First-principles data

compound  space group  case  functional  remark  result
ordered In₀.₅Al₀.₅N  Pna2₁  -  PET-OMAD-S (machine-learned potential)  -  cell volume per atom 12.7 Å³ per atom
Pt3TeS2Se3  -  As substituting for Se (site 3 of 3) in a sheet, 1 in 9  r2SCAN meta-GGA  doubtful  work function 5.34 eV